Simulation summary

GFN1-xTB (tight binding) gives Ge5Si10C (space group P3m1) a volume of 21.4 Å³/atom.